DFT results

RPA@r²SCAN predicts that hcp Pb (C2/m starting geometry) (remark: doubtful: it includes the strain energy of another functional's geometry) has an energy relative to the fcc structure of 25.25 meV/atom.
EAM (force field) gives Au in R-3m an energy relative to the fcc structure of 6.36 meV/atom.
MEAM (force field) gives 4H-Cu an energy relative to the fcc structure of 3.73 meV/atom.
DFT-LDA predicts that Pt in P63/mmc (remark: doubtful: it includes the strain energy of another functional's geometry) has an energy relative to the fcc structure of 31.39 meV/atom.
GFN1-xTB (tight binding) predicts that Ir in R-3m has an energy relative to the fcc structure of 32.43 meV/atom.
HSE predicts that hcp Sr (remark: doubtful: it includes the strain energy of another functional's geometry) has an energy relative to the fcc structure of 7.28 meV/atom.